When N on O's site in amorphous In-Ga-Zn oxide (In:Ga:Zn = 4:1:1) (mean over sites) is calculated with HSE (remark: a learned potential made the glass; not checked against measurements, and a related check on crystals missed; a single hole may be bound too weakly), the effective correlation energy U is 0.05 eV.
We ran HISS on an O vacancy near the interface of HfO2 on GaAs(110) (0.0 Å into the GaAs from interface 1, the upper (110) face of GaAs against HfO2, at a site bonded to 1 Ga + 1 Hf) (remark: one site in one model; the same calculation in HSE06 missed its lab check) and found that its effective correlation energy U (charge +1) is -0.16 eV, its effective correlation energy U (charge 0) is 1.41 eV and its effective correlation energy U (charge -1) is 0.00 eV.